First-principles data

otherwise clean 1 ML Ge/Si(001)-(2×1), reaction C2H5* → H* + C2H4(g) (β-hydride elimination; the group's β H atom goes to a surface Ge atom that is two bonds from its site) at the two atoms of one dimer (Ge-C2H5 and Ge-H), 2.36 nm² surface cell by rev-vdW-DF2//r2SCAN+rVV10 (remark: not checked against measurements; a spin crossing wasn't calculated; a state with two lone dangling bonds may have a lower, spin-polarized form) → activation barrier 1.69 eV, reverse barrier (from the adsorbed products) 0.41 eV
baddeleyite-type hafnium oxide, phosphorus-for-hafnium substitution (P_{Hf}), charge state +1, off-center P, free-carrier scattering neglected, defect concentration 1×10²⁰ cm⁻³, directionally averaged by HSE06 (partly with r2SCAN force constants) + T-matrix and Boltzmann transport (remark: the same calculation in r2SCAN missed its lab check on dopants that give free carriers; the host's anharmonic force constants fit less well than usual) → lattice thermal conductivity at 300 K (with only the defect's mass change) 12.3 W/(m K)
vapor-phase ligand metathesis of MoCl₅ with AlH₃ giving MoHCl₄ and AlH₂Cl by ωB97X-D3(BJ) → reaction entropy at 298 K and 1 bar 27.3 J/(mol K), zero-point contribution to the reaction enthalpy 6.4 kJ/mol
gas-phase reaction MoO2F → MoOF + O by ωB97M-V//PBE0-D3(BJ) (remark: not checked against measurements) → reaction enthalpy at 298 K 594.0 kJ/mol
wet-etch reaction in which liquid water breaks the Si-Si bond of silicon modeled as a SiH₂(OH)-SiH₂SiH₃ cluster, in neat water with 3 additional explicit waters, direct route without adduct formation by LC-ωPBE-D3(BJ)/SMD//B3LYP-D4 (remark: this method missed its lab check) → Gibbs energy barrier at 25 °C (largest rise from the reactants or any minimum reached first) 109.4 kJ/mol, log10 of the Eyring rate per bond in s⁻¹ (25 °C, in pure water) -6.4
Si3N4, recoiling Si atom, β-Si3N4 structure, bonded to 4 N, 182-atom cell at 0 K, kicked along [0.23 0.03 -0.26 1], 60° from pointing at a bonded neighbour, on a line that passes 1.2 Å from the N atom 3.4 Å ahead by r2SCAN molecular dynamics (remark: not checked against measurements; from the kinematics of one head-on collision with a free atom) → minimum Xe ion energy to give the threshold recoil (for any lasting damage) 58.9 eV, minimum electron energy to give the threshold recoil (for any lasting damage) 331 keV
ZrNCl (β form, freestanding monolayer) with C in place of one Cl atom by HSE06 (remark: such sites, shapes and spins missed their lab check) → net spin moment (charge +2) 1 μB, distance from the C atom to its nearest neighbour, N (charge +2) 1.24 Å, Bader charge of the C atom (charge +2) 0.38 e, net spin moment (charge +1) 0.0 μB, distance from the C atom to its nearest neighbour, N (charge +1) 1.31 Å, Bader charge of the C atom (charge +1) -0.02 e
gas-phase dissociative electron attachment e⁻ + NHiPr → NiPr + H⁻, parent molecule: isopropylaminyl radical by ωB97M-V//ωB97X-D3(BJ) (remark: not checked against measurements) → thermochemical threshold energy at 0 K 2.87 eV
Mo(110) (clean surface), Mo(CO)6 adsorbed on a full inhibitor layer of butanethiol (bound by BuSH → C4H9S* + ½ H2; 5.9 per nm²), 10 Pa gas pressure, 1.54 nm² cell by transition-state theory on optB88-vdW//r2SCAN+rVV10 (remark: not checked against measurements; with estimated vibrations) → log10 of the equilibrium fractional coverage by the intact molecule, ignoring reactions (250 °C) -8.6
reaction WClBr(g) → WCl(g) + Br(g) by ωB97M-V//ωB97X-D3(BJ) (remark: not checked against measurements; a ground state's spin is unsure) → bond dissociation energy at 0 K 3.85 eV
cubic rocksalt (B1) ZnO with 75% magnesium substitution on the cation sublattice, fully relaxed, single Mg₃₆Zn₁₂O₄₈ SQS by r2SCAN+rVV10 → mean Bader charge of Mg 1.74 e, mean Bader charge of Zn 1.31 e, mean Bader charge of O -1.64 e
second transition state in the aqueous oxidation of the Si-Si bond of Si(OH)3-SiH3 (a cluster model of silicon) by H2O2 with HF, 3 further explicit waters, etchant at 1 mol/L, its parts already together, multistep oxidation; at this point: Si-O forms, Si-Si breaks, O-O breaks and 2 H transfers by ωB97M-V/SMD//B3LYP-D4 → Si-Si Wiberg bond order (bond to the leaving group) 0.63, intrinsic atomic orbital charge on the central Si 1.63 e, intrinsic atomic orbital charge on the leaving Si 0.31 e